Computed values

Compound & Space group & Method & Result \\
\hline
monoclinic In$_{2}$Sb$_{2}$TeS$_{3}$Se$_{2}$ & Pm & r2SCAN+D3(BJ) & volume per atom 28.3 Å^3/atom \\
La3As2Se & C2/m & r2SCAN+SOC & computed band gap E$_{g}$ 0.00 eV \\
trigonal CdZn$_{2}$Se$_{3}$ & P31m & r2SCAN+D3(BJ) & volume per atom 24.3 Å^3/atom \\
orthorhombic CdHg$_{2}$Se$_{3}$ & Cmc2$_{1}$ & MACE-MPA-0+D3(BJ) (machine-learned potential) & compression modulus 44 GPa \\